| Compound | Space group | Case | Theory | Remark | Result |
|---|---|---|---|---|---|
| gas-phase reaction SiHCl₃ + CH₃SH → SiCl₃SCH₃ + H₂ | - | - | r2SCAN-D4//ωB97X-D3(BJ) | the same calculation in ωB97M-V missed its lab check on activation energies | activation enthalpy at 298 K (from separated reactants, singlet path) 156.1 kJ/mol |
| diamond cubic Si | Fd-3m | Ge on Si's site next to interstitial F, net spin 1 μB at charge 0 and 0 μB at charge -1, in a metastable form at charge 0 | DD-r2SCAN | one charge is never the lowest (negative U); the pair isn't bound at some charges; from an extrapolated curve; such barriers missed their lab check, and real ones can be far lower | Marcus capture barrier (electron capture at charge 0) 1.43 eV; classical capture barrier from the configuration-coordinate curves (hole capture at charge -1) 0.01 eV; Marcus capture barrier (hole capture at charge -1) 0.01 eV |
| wurtzite AlN with Be on 8.33% of the cation sites and Sn on 8.33% of the cation sites | - | stress-free, one quasi-random Al40Be4Sn4N48 cell, lowest unconstrained path found for polarization reversal in 48 formula units | r2SCAN+rVV10 | - | volume per cation site (at the transition state) 21.42 Å³; c/a ratio (at the transition state) 1.619; calculated band gap (at the transition state) 2.90 eV |
| organosilicate glass (SiCOH) with CH3/Si = 1/3 (Si₃₀C₁₀O₅₅H₃₀ model) | - | reaction Si-O + CH3OH → Si-OCH3 + H-O of one molecule with one Si-O bond, transition state for attack on a representative 1.6 Å Si–O bond, attacked Si coordinated by 4 O, leaving O by 2 Si at 147° to that bond | r2SCAN+rVV10 | the glass is a bond-switching model; leaves out any barrier to the bond's final parting | imaginary wavenumber with the rest of the glass held still 611 cm-1; distance from the attacked Si to the leaving O 1.91 Å; distance from the attacked Si to the molecule's O 1.79 Å; distance from the molecule's O to the transferred H 1.26 Å; distance from the leaving O to the transferred H 1.15 Å |
| PtAl | #198 | substrate-free layer, 0.73 nm thick, parallel to the (100) plane, ordered adsorption of 4.2 N atoms per nm² on the upper surface of a film 6 atomic layers thick, both surfaces ending in Al/Pt and cut 0.92 Å above the next Al/Pt layer, current flow at 300 K along the in-plane <100> direction that conducts better | PBEsol + non-self-consistent spin-orbit coupling on rescaled r2SCAN geometries | not checked against measurements | ballistic conductance per width 3.20 G₀/nm; ballistic conductance per cross-sectional area 0.340 ×10¹⁵ S/m²; ratio to the bulk's ballistic conductance per area 1.72; ratio to the bulk's conductivity (at the same constant relaxation time) 1.49; ratio to the clean film's ballistic conductance (along the same crystal direction) 0.760 |
| α-cristobalite SiO₂(101) slab with single (Q3) silanols at a coverage of 4.9 nm⁻² | - | C atom (in a molecule with no bond to the surface; bonded to 3 H and C) of intact adsorbed HNEtMe, 0.61 nm⁻² coverage | r2SCAN ΔSCF on r2SCAN+rVV10 geometries | its lab check passed, but had no case like this; at best metastable, as a reacted form is lower | core-level C 1s binding energy (from the vacuum level of the adsorbate-free surface, calibrated to one measured line) 290.35 eV |
| Al₂O₃ film on the Si(001) substrate | - | O atom (bonded to 3 Al at 1.79 to 1.94 Å; 6.4 Å from the defect's centre; 2.8 Å into the amorphous Al2O3 from the interface) at an O vacancy with added 2 H (charge 0; 0.2 Å into the Si from the interface) in a stack | PBEsol ΔSCF on HSE06 geometries | atoms' shifts narrowly missed their lab check; one small model of the interface; includes a wider rearrangement of the stack | core-level O 1s binding-energy shift (relative to the mean line inside the amorphous Al2O3 without the defect) -0.41 eV; initial-state part of the O 1s shift (relative to the mean line inside the amorphous Al2O3 without the defect) -0.20 eV; final-state (screening) part of the O 1s shift (relative to the mean line inside the amorphous Al2O3 without the defect) -0.21 eV |
| wurtzite AlN | P63mc | B on Al's site next to B on Al's site, charge -1, spin 1/2, about C1 symmetry | HSE06 | this charge is never the stable one | net spin on all the Al atoms 0.28 electrons; net spin on all the B atoms 0.47 electrons; net spin on all the N atoms 0.25 electrons |
| amorphous Ga₂O₃ | - | Ga atom (with a share of the trapped electrons; neighbours O at 1.88, 1.89 and 1.93 Å; nearest metal Ga at 2.45 Å; 5.11 Å from the defect) at interstitial H (charge -1; as a hydroxyl; nearest metals Ga at 2.3 Å, Ga at 2.5 Å, Ga at 2.7 Å, Ga at 2.8 Å and Ga at 3.0 Å) | HSE06 on r2SCAN geometries | such values missed their lab check; a learned potential made the glass; metals trap two of the electrons; includes a lasting rearrangement of the glass | quadrupole coupling C_Q of ⁷¹Ga -28.4 MHz; field-gradient asymmetry η 0.44 |
| TiSi2 | Fddd | randomly placed W atoms on Ti sites, 6.2 per 100 lattice sites, or 19% of the Ti sites | LDA on PBEsol geometries | - | density of states at the Fermi level 0.23 states/(eV atom) |
| one Ti adatom on the Co(0001) surface biaxially compressed by 1.5% | - | - | r2SCAN+rVV10 | this method missed its lab check on metal adatoms | adsorption energy from the free atom (negative if bound) -4.986 eV |
| parallel-oriented AlSe-on-SnS₂ heterobilayer (GaSe-type AlSe), AbC-AbbA | - | site order bottom to top, uppercase = anion, coherently strained layers | LDA | not checked against measurements | interlayer spacing between the facing atomic planes 2.937 Å; electrostatic potential step (vacuum above minus below) 177.9 mV; interlayer shear mode of rigid layers 19.4 cm-1; interlayer breathing mode of rigid layers 31.2 cm-1 |